Simulation summary

| Formula | Symmetry | Theory | Result |
|---|---|---|---|
| monoclinic CaOF | C2/m | SevenNet-0 (machine-learned potential) | polycrystalline shear modulus in the Voigt-Reuss-Hill approximation 34.79 GPa; VRH Young's modulus 89.13 GPa; Poisson's ratio (Voigt–Reuss–Hill average) 0.281; polycrystalline longitudinal sound velocity 6.077 km/s; transverse wave speed cT in a polycrystalline solid 3.355 km/s; Debye temperature from elastic constants 468.1 K |
| Hf2MnS4 | C2/m | SevenNet-l3i5 (machine-learned potential) | polycrystalline shear modulus in the Voigt-Reuss-Hill approximation 39.71 GPa; VRH Young's modulus 102.7 GPa; Poisson's ratio (Voigt–Reuss–Hill average) 0.294; polycrystalline longitudinal sound velocity 4.457 km/s; transverse wave speed cT in a polycrystalline solid 2.408 km/s; Debye temperature from elastic constants 301.4 K |
| orthorhombic Pd4NiAuSn2 | Pmmm | SevenNet-0 (machine-learned potential) | polycrystalline shear modulus in the Voigt-Reuss-Hill approximation 28.99 GPa; VRH Young's modulus 81.35 GPa; Poisson's ratio (Voigt–Reuss–Hill average) 0.403; polycrystalline longitudinal sound velocity 3.922 km/s; transverse wave speed cT in a polycrystalline solid 1.581 km/s; Debye temperature from elastic constants 209.6 K |
| In3Al3As2Sb4 | P3m1 | GGA-PBEsol | polycrystalline shear modulus in the Voigt-Reuss-Hill approximation 25.03 GPa; VRH Young's modulus 64.68 GPa; elastic stiffness coefficient c11 87.81 GPa; elastic stiffness coefficient c12 38.70 GPa; elastic stiffness coefficient c13 27.37 GPa; elastic stiffness coefficient c33 104.6 GPa |
| orthorhombic ZnGeO3 | Amm2 | SOGGA | polycrystalline shear modulus in the Voigt-Reuss-Hill approximation 37.07 GPa; VRH Young's modulus 98.94 GPa; Poisson's ratio (Voigt–Reuss–Hill average) 0.335; polycrystalline longitudinal sound velocity 5.858 km/s; transverse wave speed cT in a polycrystalline solid 2.922 km/s |
| monoclinic Mg2Pb3GeSn2S8 | C2/m | PET-MAD-S 1.6 (machine-learned potential) | polycrystalline shear modulus in the Voigt-Reuss-Hill approximation 32.84 GPa; VRH Young's modulus 83.32 GPa; Poisson's ratio (Voigt–Reuss–Hill average) 0.269; polycrystalline longitudinal sound velocity 4.345 km/s; transverse wave speed cT in a polycrystalline solid 2.444 km/s; Debye temperature from elastic constants 283.3 K |
| tetragonal TaAgGa2 | P4/mmm | PET-OMat-S (machine-learned potential) | polycrystalline shear modulus in the Voigt-Reuss-Hill approximation 45.73 GPa; VRH Young's modulus 122.4 GPa; elastic stiffness coefficient c11 162.4 GPa; elastic stiffness coefficient c12 114.9 GPa; elastic stiffness coefficient c13 101.6 GPa; elastic stiffness coefficient c33 172.6 GPa |
| CoRuHf3Si4 | Cm | PET-OMat-S (machine-learned potential) | polycrystalline shear modulus in the Voigt-Reuss-Hill approximation 80.38 GPa; VRH Young's modulus 207.7 GPa; Poisson's ratio (Voigt–Reuss–Hill average) 0.292; polycrystalline longitudinal sound velocity 5.357 km/s; transverse wave speed cT in a polycrystalline solid 2.904 km/s; Debye temperature from elastic constants 385.8 K |